Q: What does r²SCAN with HSE06's shift give for melt-quenched amorphous germanium-sulfur (38 at.% Ge and 62 at.% S) (remark: a learned potential made the glass)?
A: The refractive index at 1550 nm is 2.286.

Q: What does r²SCAN with HSE06's shift give for amorphous Ge27S30Se28Te15 (remark: a learned potential made the glass)?
A: The refractive index at 1550 nm is 2.420.

Task: estimate the r²SCAN with HSE06's shift result for melt-quenched amorphous germanium-tellurium-selenium (14 at.% Ge, 46 at.% Te and 40 at.% Se) (remark: a learned potential made the glass).
Answer: refractive index at 1550 nm 3.884

Q: What does r²SCAN with HSE06's shift give for melt-quenched amorphous germanium-antimony-tellurium-selenium (11 at.% Ge, 28 at.% Sb, 30 at.% Te and 31 at.% Se) (remark: a learned potential made the glass)?
A: The refractive index at 1550 nm is 3.674.